Computed values

[DFT (r2SCAN)] zeta′-Au5Sn: DOS(EF) = 0.28 per eV per atom
[DFT (r2SCAN)] orthorhombic Mg3Au4Zn4 [Immm]: DOS(EF) = 0.32 per eV per atom
[DFT (r2SCAN)] orthorhombic Ca2Co5B4 [Fmmm]: DOS(EF) = 0.51 per eV per atom
[DFT (r2SCAN)] monoclinic CuAuZn4 [C2/m]: DOS(EF) = 0.29 per eV per atom
[DFT (r2SCAN)] tetragonal CaPt3P [I4mm]: DOS(EF) = 0.67 per eV per atom
[DFT (r2SCAN)] La2Y3Sn2 [C2/m]: DOS(EF) = 0.54 per eV per atom
[DFT (r2SCAN)] La4Cu3O4Se4 [I-42m]: DOS(EF) = 0.35 per eV per atom
[DFT (r2SCAN)] pyrite copper disulphide: DOS(EF) = 0.48 per eV per atom